{"compound": "amorphous multicomponent oxide with In, Ga and Zn cations in a mole ratio of 10:1:1", "system": "In atom (bonded to 5 O at 2.04 to 2.43 Å), quenched structure 4, no defects", "method": "LAK on r2SCAN geometries", "remark": "such values missed their lab check, which had only other elements; a learned potential made the glass", "quadrupole coupling C_Q of ¹¹⁵In [MHz]": 234}
{"compound": "amorphous indium-gallium oxide (1:1 In:Ga)", "system": "In atom (bonded to 5 O; 2.87 Å from the defect) at interstitial H (charge -1; as H on metal; nearest metals Ga at 1.6 Å, Ga at 2.5 Å, Ga at 2.5 Å, In at 2.9 Å and Ga at 3.2 Å)", "method": "LAK on r2SCAN geometries", "remark": "such values missed their lab check, which had only other elements; a learned potential made the glass; usually not the lowest form at this charge", "quadrupole coupling C_Q of ¹¹⁵In [MHz]": -150}
{"compound": "amorphous multicomponent oxide with In, Ga and Zn cations in a mole ratio of 2:1:1", "system": "In atom (bonded to 6 O at 2.09 to 2.45 Å), quenched structure 5, no defects", "method": "LAK on r2SCAN geometries", "remark": "such values missed their lab check, which had only other elements; a learned potential made the glass", "quadrupole coupling C_Q of ¹¹⁵In [MHz]": -184}
{"compound": "amorphous InGaZnO4", "system": "In atom (with a share of the trapped electrons; neighbours O at 2.09, 2.19, 2.24, 2.42 and 2.45 Å; nearest metal Zn at 2.76 Å; 4.7 Å from the defect) at interstitial H (charge -1; as a hydroxyl; nearest metals Zn at 2.4 Å, Ga at 2.5 Å, Ga at 2.7 Å, Zn at 2.9 Å and Zn at 2.9 Å)", "method": "r²SCAN", "remark": "such values missed their lab check, which had only other elements; a learned potential made the glass; it may ionize in a larger cell; metals trap two of the electrons, and in HSE06 such forms are almost never as stable as charge +1; the sign means little, as η is near 1", "quadrupole coupling C_Q of ¹¹⁵In [MHz]": 126, "field-gradient asymmetry η": 0.97}
{"compound": "amorphous In2O3", "system": "In atom (neighbours O at 2.04, 2.08, 2.19, 2.19 and 2.33 Å; nearest metal In at 3.17 Å; 2.91 Å from the defect) at interstitial H (charge +1; as a hydroxyl; nearest metals In at 2.6 Å, In at 2.8 Å, In at 2.9 Å, In at 3.2 Å and In at 3.3 Å)", "method": "LAK on r2SCAN geometries", "remark": "such values missed their lab check, which had only other elements; a learned potential made the glass; the sign means little, as η is near 1", "quadrupole coupling C_Q of ¹¹⁵In [MHz]": -231, "field-gradient asymmetry η": 0.97}
{"compound": "amorphous multicomponent oxide with In, Ga and Zn cations in a mole ratio of 5:1:6", "system": "In atom (bonded to 6 O at 2.13 to 2.27 Å) (the higher in coupling of 2 such), quenched structure 1, no defects", "method": "r2SCAN with semicore states", "remark": "such values missed their lab check, which had only other elements; a learned potential made the glass", "quadrupole coupling C_Q of ¹¹⁵In [MHz]": 80}
{"compound": "amorphous In-Ga oxide (In:Ga = 3:1)", "system": "In atom (bonded to 5 O; 2.88 Å from the defect) at interstitial H (charge +1; as a hydroxyl; nearest metals In at 2.8 Å, Ga at 2.9 Å, In at 2.9 Å, In at 3.1 Å and In at 3.1 Å)", "method": "LAK on r2SCAN geometries", "remark": "such values missed their lab check, which had only other elements; a learned potential made the glass; includes a lasting rearrangement of the glass", "quadrupole coupling C_Q of ¹¹⁵In [MHz]": 196}
{"compound": "amorphous multicomponent oxide with In, Ga and Zn cations in a mole ratio of 4:1:1", "system": "In atom (neighbours O at 2.05, 2.15, 2.17 and 2.30 Å; H at 1.86 Å; nearest metal Zn at 3.42 Å; 1.86 Å from the defect) at an O vacancy holding one H (charge +1; as H on metal; the missing O was bonded to 2 In and 1 Ga; nearest metals In at 2.0 Å, In at 2.2 Å, Ga at 2.9 Å, In at 3.3 Å and In at 3.9 Å)", "method": "LAK on r2SCAN geometries", "remark": "such values missed their lab check, which had only other elements; a learned potential made the glass; includes a lasting rearrangement of the glass", "quadrupole coupling C_Q of ¹¹⁵In [MHz]": -251, "field-gradient asymmetry η": 0.64}
{"compound": "amorphous multicomponent oxide with In, Ga and Zn cations in a mole ratio of 5:1:3", "system": "In atom (bonded to 6 O and 1 H; to 5 O without the defect; 2.06 Å from the defect) at interstitial H (charge -1; as H on metal; nearest metals In at 1.9 Å, In at 2.1 Å, Ga at 2.2 Å, Zn at 3.0 Å and Zn at 3.1 Å)", "method": "LAK on r2SCAN geometries", "remark": "such values missed their lab check, which had only other elements; a learned potential made the glass; usually not the lowest form at this charge", "quadrupole coupling C_Q of ¹¹⁵In [MHz]": -160}
{"compound": "amorphous indium-zinc oxide (5:1 In:Zn)", "system": "In atom (bonded to 6 O; 3.60 Å from the defect) at an O vacancy holding one H (charge +1; as H on metal; the missing O was bonded to 3 In and 1 Zn; nearest metals In at 2.0 Å, Zn at 2.5 Å, In at 2.6 Å, In at 2.8 Å and In at 3.0 Å)", "method": "LAK on r2SCAN geometries", "remark": "such values missed their lab check, which had only other elements; a learned potential made the glass; the sign means little, as η is near 1", "quadrupole coupling C_Q of ¹¹⁵In [MHz]": -201}
{"compound": "amorphous multicomponent oxide with In, Ga and Zn cations in a mole ratio of 4:2:3", "system": "In atom (bonded to 5 O; 3.19 Å from the defect) at an O vacancy holding one H (charge -1; as H on metal; the missing O was bonded to 2 In and 1 Ga; nearest metals Ga at 1.7 Å, In at 2.1 Å, Zn at 2.7 Å, In at 3.4 Å and Zn at 3.5 Å)", "method": "HSE06 on r2SCAN geometries", "remark": "such values missed their lab check, which had only other elements; a learned potential made the glass; it may ionize in a larger cell; metals trap two of the electrons, and in HSE06 such forms are almost never as stable as charge +1; includes a lasting rearrangement of the glass", "quadrupole coupling C_Q of ¹¹⁵In [MHz]": 231}
{"compound": "amorphous multicomponent oxide with In, Ga and Zn cations in a mole ratio of 1:1:2", "system": "In atom (bonded to 5 O; 2.84 Å from the defect) at an O vacancy holding one H (charge +1; as H on metal; the missing O was bonded to 1 In and 2 Zn; nearest metals Zn at 1.8 Å, Zn at 1.9 Å, In at 2.8 Å, Zn at 2.8 Å and Zn at 3.3 Å)", "method": "LAK on r2SCAN geometries", "remark": "such values missed their lab check, which had only other elements; a learned potential made the glass", "quadrupole coupling C_Q of ¹¹⁵In [MHz]": -453}
{"compound": "amorphous In-Zn oxide (In:Zn = 1:1)", "system": "In atom (bonded to 5 O; to 4 O without the defect; 3.78 Å from the defect) at interstitial H (charge +1; as a hydroxyl; nearest metals In at 2.5 Å, In at 2.7 Å, In at 2.7 Å, Zn at 2.8 Å and Zn at 2.9 Å)", "method": "r²SCAN", "remark": "such values missed their lab check, which had only other elements; a learned potential made the glass; includes a lasting rearrangement of the glass", "quadrupole coupling C_Q of ¹¹⁵In [MHz]": -382, "field-gradient asymmetry η": 0.49}
{"compound": "amorphous multicomponent oxide with In, Ga and Zn cations in a mole ratio of 2:2:1", "system": "In atom (bonded to 5 O at 2.06 to 2.28 Å), quenched structure 3, no defects", "method": "LAK on r2SCAN geometries", "remark": "such values missed their lab check, which had only other elements; a learned potential made the glass", "quadrupole coupling C_Q of ¹¹⁵In [MHz]": -176}
{"compound": "amorphous multicomponent oxide with In, Ga and Zn cations in a mole ratio of 3:1:2", "system": "In atom (bonded to 5 O at 2.09 to 2.23 Å), quenched structure 3, no defects", "method": "r²SCAN", "remark": "such values missed their lab check, which had only other elements; a learned potential made the glass; the sign means little, as η is near 1", "quadrupole coupling C_Q of ¹¹⁵In [MHz]": 168, "field-gradient asymmetry η": 0.97}
{"compound": "amorphous In-Ga-Zn oxide (In:Ga:Zn = 1:2:1)", "system": "In atom (with a share of the trapped electrons; neighbours O at 2.14, 2.19, 2.41 and 2.44 Å; nearest metal Ga at 2.98 Å; 1.62 Å from the defect) at an O vacancy (charge 0; the missing O was bonded to 1 In and 2 Ga; nearest metals In at 1.6 Å, Ga at 1.7 Å, Ga at 2.9 Å, In at 3.1 Å and Zn at 3.4 Å)", "method": "r²SCAN", "remark": "such values missed their lab check, which had only other elements; a learned potential made the glass; includes a lasting rearrangement of the glass; the sign means little, as η is near 1", "quadrupole coupling C_Q of ¹¹⁵In [MHz]": 354, "field-gradient asymmetry η": 0.97}
{"compound": "amorphous multicomponent oxide with In, Ga and Zn cations in a mole ratio of 3:1:1", "system": "In atom (bonded to 5 O; 3.54 Å from the defect) at an O vacancy holding two H (charge +2; as one H on metal and a hydroxyl; the missing O was bonded to 3 In; nearest metals In at 1.8 Å, In at 2.5 Å, In at 2.7 Å, Zn at 3.3 Å and In at 3.5 Å)", "method": "LAK on r2SCAN geometries", "remark": "such values missed their lab check, which had only other elements; a learned potential made the glass", "quadrupole coupling C_Q of ¹¹⁵In [MHz]": -254}